monoclinic hafnium titanium vanadium nitride (HfTi<sub>3</sub>VN<sub>5</sub>) [Cm], neutral vanadium antisite on the Ti site (site 3 of 3), 30-atom cell, from the pure elements
functional: DFT (r2SCAN)
E<sub>f</sub>: 1.50 eV

triclinic Mg<sub>2</sub>Pb<sub>2</sub>Se<sub>3</sub>Te [P1], Mg<sub>Pb</sub><sup>×</sup> (next to 5 Se and 1 Te), 32-atom cell, from the pure elements
functional: PET-OMat-S (machine-learned potential)
E<sub>f</sub>: -1.10 eV

monoclinic Ru-Cu-Al compound RuCu<sub>4</sub>Al<sub>5</sub> [Cm], H<sub>i</sub><sup>×</sup>, 30-atom cell, from the pure elements
functional: hybrid DFT (HSE06)
remark: doubtful: it includes the strain energy of another functional's geometry
E<sub>f</sub>: 0.00 eV

rhombohedral magnesium palladium antimonide (Mg<sub>3</sub>Pd<sub>4</sub>Sb) [R-3m], V<sub>Mg</sub><sup>×</sup> (8-fold site), 32-atom cell, from the pure elements
functional: hybrid DFT (HSE06)
remark: doubtful: it includes the strain energy of another functional's geometry
E<sub>f</sub>: 2.45 eV

trigonal beryllium zinc telluride (BeZnTe<sub>2</sub>) [P3m1], Zn<sub>Te</sub><sup>×</sup> (next to 1 Be and 3 Zn), 36-atom cell, from the pure elements
functional: DFT (LDA)
remark: doubtful: it includes the strain energy of another functional's geometry
E<sub>f</sub>: 3.58 eV

orthorhombic Fe-Co-Pt-Ni compound Fe<sub>3</sub>Co<sub>2</sub>PtNi<sub>6</sub> [Pmm2], Fe<sub>Pt</sub><sup>×</sup>, 48-atom cell, from the pure elements
functional: DFT (r2SCAN)
E<sub>f</sub>: 0.67 eV

orthorhombic cesium lithium gallium oxide (Cs<sub>2</sub>Li<sub>3</sub>GaO<sub>4</sub>) [Ibam], V<sub>Li</sub><sup>×</sup> (site 1 of 2), 40-atom cell, from the pure elements
functional: SevenNet-l3i5 (machine-learned potential)
E<sub>f</sub>: 2.90 eV

monoclinic Mg-Zn-In compound Mg<sub>5</sub>ZnIn<sub>2</sub> [C2/m], V<sub>In</sub><sup>×</sup>, 32-atom cell, from the pure elements
functional: DFT (r2SCAN)
E<sub>f</sub>: 0.78 eV

monoclinic Ga<sub>4</sub>PAs<sub>2</sub>Sb [Pm], V<sub>Sb</sub><sup>×</sup>, 32-atom cell, from the pure elements
functional: optB86b-vdW
remark: doubtful: it includes the strain energy of another functional's geometry
E<sub>f</sub>: 1.71 eV

cubic Rh-Cu compound RhCu<sub>7</sub> [Fm-3m], V<sub>Cu</sub><sup>×</sup> (next to 10 Cu and 2 Rh), 32-atom cell, Rh-rich
functional: DFT (r2SCAN)
E<sub>f</sub>: 1.39 eV

monoclinic silver manganese oxide (AgMnO<sub>2</sub>) [C2/m], V<sub>O</sub><sup>×</sup>, 36-atom cell, from the pure elements
functional: DFT (r2SCAN)
remark: not the ground state
E<sub>f</sub>: 3.61 eV

tetragonal Ti-Ir-Pt compound TiIrPt<sub>2</sub> [P4/mmm], V<sub>Ir</sub><sup>×</sup>, 32-atom cell, from the pure elements
functional: r²SCAN+SOC
E<sub>f</sub>: 1.59 eV